First-principles data

Task: estimate the r²SCAN result for V2Pd8In [C2/m].
Answer: heat of formation -0.33 eV per atom

Task: estimate the r²SCAN+rVV10 result for La5Bi2Sb2 [Cmce].
Answer: heat of formation -1.24 eV per atom

Task: estimate the r²SCAN+rVV10 result for TlInGa2I4 [P2/m].
Answer: heat of formation -0.42 eV per atom

Q: What does r²SCAN+rVV10 give for Rb3H2I3 [P-1]?
A: The heat of formation is -1.24 eV per atom.

Task: estimate the r²SCAN result for Ni7Sn2GeAs2 [I4/mmm].
Answer: heat of formation -0.20 eV per atom

Q: What does r²SCAN+rVV10 give for CsZnBr3 [C2/m]?
A: The heat of formation is -1.48 eV per atom.

Task: estimate the r²SCAN+rVV10 result for FrRbTe4 [P4/mmm].
Answer: heat of formation -0.67 eV per atom

Task: estimate the r²SCAN result for Ti4WRu3 [P4/mmm].
Answer: heat of formation -0.61 eV per atom

Task: estimate the r²SCAN result for Y2Fe2Al2C [C2/m].
Answer: heat of formation -0.33 eV per atom

Task: estimate the r²SCAN result for CaNiRu [Imma].
Answer: heat of formation -0.04 eV per atom

Q: What does r²SCAN give for Cs2BaNpF8 [I-4m2]?
A: The heat of formation is -3.74 eV per atom.

Q: What does r²SCAN give for La2MnNi9 [P4/mmm]?
A: The heat of formation is -0.01 eV per atom.